Simulation summary

ordered ScTe2.5S0.5 (Cm) | r2SCAN+D3(BJ) (remark: doubtful: the cell and its end members may not have kept one structure) | energy of mixing from ScTe3 and ScS3 in the Cmcm structure 31.94 meV/atom
ordered ScTe0.75S2.25 (Cm) | OFR2 (remark: doubtful: it includes the strain energy of another functional's geometry) | energy of mixing from ScTe3 and ScS3 in the Cmcm structure -48.81 meV/atom